Calculated properties

4H-SiC (space group P63mc), P on C's site next to interstitial H, on the quasi-cubic site of C, net spin 1 μB at charge +1 and 0 μB at charge 0, in a metastable form at charge +1
functional: DD-r2SCAN
remark: one charge is never the lowest (negative U); such barriers missed their lab check, and real ones can be far lower
classical electron-capture energy barrier from the crossing of the configuration-coordinate curves, initial charge +1: 1.57 eV
Marcus activation energy for electron capture by the defect in charge state +1: 2.35 eV
classical barrier for hole capture at charge state 0 (configuration-coordinate diagram): 0.01 eV
Marcus hole-capture barrier, q = 0: 0.00 eV